Compound  Space group  Case  Method  Remark  Result
ordered PtSe1.8Te0.2  Cm, monoclinic  -  HSE06+D3(BJ)  -  theoretical Eg 0.00 eV
Ga2SnBi2 intermetallic  I4/mmm, tetragonal  -  PBEsol  -  N(E) within ~0.4 eV of EF 0.531 states/eV per atom
RbNbCl6  R-3  -  r²SCAN  doubtful  directional harmonic mean hole mass ⟨1/mh*⟩⁻¹ 2.525 mₑ
Ti5Ru6Al intermetallic  Immm, orthorhombic  (001) surface, film thickness 6.4 Å  PBEsol  -  specific surface energy 2.99 J/m²